First-principles data

When MgV4O8 [C2] is calculated with r2SCAN+U, the theoretical band-gap energy is 0.7 eV.